[WC] La6AgAuO12 in C2/m (remark: doubtful: it includes the strain energy of another functional's geometry): mixing energy relative to La3AgO6 and La3AuO6 in the P2/m structure = -0.046 meV/atom
[r²SCAN] Au5Sn in R32, Cu-on-Au substitution (next to 10 Au and 2 Sn), 1 in every 20 substituted: substitution energy E_sub = 0.06 eV
[GGA-PBEsol] Ca3Mg2Ag in C2/m, neutral Mg vacancy (next to 2 Ag, 8 Ca and 4 Mg), supercell size: 36 atoms, reference: pure elements: defect formation enthalpy ΔHf = 0.70 eV
[r²SCAN] Cd2HgZn3Se6 in Cm, Cl-on-Se substitution (next to 1 Cd, 2 Hg and 1 Zn), 1 in every 18 substituted: substitution energy E_sub = 0.42 eV